{"compound": "nickeline (nickel monoarsenide)", "system": "(10-10) surface, thickness t = 12.7 Å", "method": "DFT-PBE", "density of states within about 0.2 eV of the Fermi energy [states/eV per atom]": 0.634}
{"compound": "ThCr2Si2-type BaRh2As2", "method": "DFT-PBEsol", "density of states within about 0.2 eV of the Fermi energy [states/eV per atom]": 0.667}
{"compound": "orthorhombic tungsten diphosphide", "space_group": "Cmc21, No. 36", "system": "(010) surface, thickness t = 22.3 Å", "method": "revPBE", "density of states within about 0.2 eV of the Fermi energy [states/eV per atom]": 0.278}
{"compound": "NiAl7", "space_group": "P-6m2", "method": "DFT-PBE", "density of states within about 0.2 eV of the Fermi energy [states/eV per atom]": 0.394}
{"compound": "NbWS4", "space_group": "Cm", "system": "sheet, 1 layer", "method": "PBE+D3(BJ)", "density of states within about 0.2 eV of the Fermi energy [states/eV per atom]": 0.475}
{"compound": "CoNi4Al5", "space_group": "P4/m", "system": "(110) surface, 9.1 Å film", "method": "DFT-PBE", "density of states within about 0.2 eV of the Fermi energy [states/eV per atom]": 0.571, "degree of spin polarisation around EF [%]": 3.02, "highest spin moment of any atom [μB]": 0.118}
{"compound": "MoCo", "space_group": "P4/mmm", "system": "(101) surface, 4.3 Å film", "method": "AM05", "density of states within about 0.2 eV of the Fermi energy [states/eV per atom]": 1.335}
{"compound": "Ni3Cu3Al2", "space_group": "R-3m", "method": "r²SCAN+rVV10", "density of states within about 0.2 eV of the Fermi energy [states/eV per atom]": 0.506}
{"compound": "trigonal YSc2N3", "space_group": "P-3m1, No. 164", "system": "(10-10) surface, thickness t = 11.2 Å", "method": "AM05", "density of states within about 0.2 eV of the Fermi energy [states/eV per atom]": 0.276}
{"compound": "wolfram", "system": "(110) slab, thickness of about 11 Å, with substitution of the outermost W by Au", "method": "DFT-PBE", "density of states within about 0.2 eV of the Fermi energy [states/eV per atom]": 0.708}
{"compound": "trigonal NbMo2", "space_group": "P-3m1, No. 164", "system": "(10-10) surface, thickness t = 15.5 Å", "method": "WC", "density of states within about 0.2 eV of the Fermi energy [states/eV per atom]": 0.726}
{"compound": "Nb2WCrN2", "space_group": "P4mm", "method": "optB88-vdW", "density of states within about 0.2 eV of the Fermi energy [states/eV per atom]": 0.334}